Calculated properties

Task: estimate the r²SCAN+D3(BJ)-ATM result for YZn2Ga (space group P6_3/mmc).
Answer: density of electronic states g(E) within roughly 0.2 eV on either side of the Fermi level 0.159 states/eV per atom

Task: estimate the PBEsol result for V2O3 (space group Ia-3).
Answer: enthalpy of formation -2.27 eV/atom
Measurements on V2O3 (hexagonal, R-3c) find a formation enthalpy of -1218.8 kJ/mol (298 K).